{"compound": "the reactant complex of the gas-phase protolysis MoH2(EtCp)2 + HCOOH → MoH(EtCp)2(HCOO) + H2", "system": "singlet", "method": "ωB97X-D3(BJ)", "Mo–H distance (bond broken in the reaction) [Å]": 1.68, "Mayer bond order of the Mo–H bond broken in the reaction": 0.83, "H–O distance (bond broken in the reaction) [Å]": 1.00, "Mayer bond order of the H–O bond broken in the reaction": 0.88, "r(Mo–O) for the bond made in the reaction [Å]": 3.65, "Mayer bond order (MBO) of the Mo–O bond created during the reaction": 0.00}
{"compound": "gas-phase proton-transfer reaction MoHF₅ + H₂ → MoH₂F₄ + HF", "method": "ωB97X-D3(BJ)", "remark": "a species has a lower, rearranged form", "Mo-H distance (new bond, first product) [Å]": 1.64, "MBO of the newly formed Mo–H bond in product 1": 0.93, "Hirshfeld charge q(Mo) in the first product [e]": 0.96}
{"compound": "the reactant complex of the gas-phase protolysis MoHCp2F + HF → MoCp2F2 + H2", "system": "singlet", "method": "ωB97X-D3(BJ)", "Mo–H distance (bond broken in the reaction) [Å]": 1.66, "Mayer bond order of the Mo–H bond broken in the reaction": 0.83, "H–F distance (bond broken in the reaction) [Å]": 0.97, "Mayer bond order of the H–F bond broken in the reaction": 0.84, "r(Mo–F) for the bond made in the reaction [Å]": 3.54, "Mayer bond order (MBO) of the Mo–F bond created during the reaction": 0.04}
{"compound": "reactant complex of the gas-phase abstraction MoH2(EtCp)2 + OH → MoH(EtCp)2 + H2O", "system": "doublet state", "method": "ωB97X-D3(BJ)", "Mo–H distance (bond broken in the reaction) [Å]": 1.67, "Mayer bond order of the Mo–H bond broken in the reaction": 0.85, "r(O–H) for the bond made in the reaction [Å]": 2.28, "Mayer bond order (MBO) of the O–H bond created during the reaction": 0.02}
{"compound": "reactant complex of the gas-phase reaction MoH2Cp2 + Si(OH)3(Si(OH)3) → MoH(Si(OH)3)Cp2 + SiH(OH)3", "system": "singlet; second reactant: a molecular model of an oxygen vacancy, which is an Si-Si bond; surface modeled: silica", "method": "ωB97X-D3(BJ)", "Mo–H distance (bond broken in the reaction) [Å]": 1.66, "Mayer bond order of the Mo–H bond broken in the reaction": 0.80, "length of the silicon–silicon bond that breaks during the reaction [Å]": 2.33, "Mayer bond order of the Si-Si bond cleaved in the reaction": 0.87, "r(Mo–Si) for the bond made in the reaction [Å]": 4.43, "Mayer bond order (MBO) of the Mo–Si bond created during the reaction": 0.00}